Simulation summary

When an ordered monolayer of the phosphonic acid C12H11O3P (R-PO(OH)2 → RPO3H* + H*, R = biphenyl-4-yl, H* on a surface anion) on clean monoclinic ZrO2(-111) is calculated with r2SCAN+rVV10 on rev-vdW-DF2 geometries (remark: this kind of calculation missed its lab check; at one density or more, a proton has passed between the heads, so the equation gives their average form; at one density or more, protons moved, so the layer isn't quite the equation's product), the packing density with the lowest energy per molecule (out of 2.25 and 4.51) is 2.25 molecules/nm².

When an ordered monolayer of the carboxylic acid C5H10O2 (R-COOH → RCOO* + ½ H2, R = butyl) on bare RuAl(110) is calculated with r2SCAN+rVV10 on rev-vdW-DF2 geometries (remark: this kind of calculation missed its lab check; r2SCAN+rVV10's magnetism here may be an artefact), the packing density with the lowest energy per molecule (out of 3.19, 3.99 and 5.32) is 3.19 molecules/nm².

We ran BEEF-vdW on rev-vdW-DF2 geometries on an ordered monolayer of the carboxylic acid C7H5F9O2 (R-COOH → RCOO* + ½ H2, R = 1H,1H,2H,2H-perfluorohexyl) on bare Al(111) (remark: this kind of calculation missed its lab check) and found that its packing density with the lowest energy per molecule (out of 2.42, 2.9 and 3.63) is 3.63 molecules/nm².